Task: estimate the PBEsol+SOC result for SrIrCuZn (space group R3m) (-1.5% uniaxial strain along [1-100], other dimensions held).
Answer: average DOS within approximately ±0.2 eV of the Fermi level 0.444 states/eV per atom and Fermi velocity averaged over the Fermi surface 4.433 10⁵ m/s

Task: estimate the revTPSS result for TiNbMo₂ (space group Pm).
Answer: average DOS within approximately ±0.2 eV of the Fermi level 1.043 states/eV per atom and Fermi velocity averaged over the Fermi surface 3.991 10⁵ m/s

Task: estimate the vdW-DF3-opt2 result for D022 tantalum trialuminide (space group I4/mmm) (-1.5% biaxial strain in the (100) plane).
Answer: average DOS within approximately ±0.2 eV of the Fermi level 0.163 states/eV per atom, Fermi velocity averaged over the Fermi surface 3.281 10⁵ m/s, E(ε) − E(0) 6.351 meV per atom and direction-averaged in-plane stress σip (positive for tension) -4.414 GPa

Task: estimate the optB88-vdW result for Mn2CoB2 (space group Cmmm).
Answer: average DOS within approximately ±0.2 eV of the Fermi level 0.703 states/eV per atom, spin polarisation near the Fermi level -30.95 % and largest local magnetic moment (spin contribution) 2.160 μ_B

Task: estimate the vdW-DF3-opt1 result for Sc₂AgGa₃ (space group Pmm2) (at 12 GPa).
Answer: average DOS within approximately ±0.2 eV of the Fermi level 0.544 states/eV per atom

Q: What does rMS-RPBEl give for LaCoNiAs₂ (space group I-4m2) (remark: doubtful: it relaxed to a cell whose proportions differ from the given one's by over 8%)?
A: The average DOS within approximately ±0.2 eV of the Fermi level is 0.497 states/eV per atom, the spin polarisation near the Fermi level is -8.87 % and the largest local magnetic moment (spin contribution) is 1.275 μ_B.

Task: estimate the r2SCAN+D3(BJ)-ATM result for LaAuInGe₂ (space group I-4m2).
Answer: average DOS within approximately ±0.2 eV of the Fermi level 0.337 states/eV per atom

Task: estimate the optB86b-vdW result for FeCu₂In₄ (space group I4/mmm) (remark: not the ground state).
Answer: average DOS within approximately ±0.2 eV of the Fermi level 0.619 states/eV per atom, spin polarisation near the Fermi level -57.55 % and largest local magnetic moment (spin contribution) 1.681 μ_B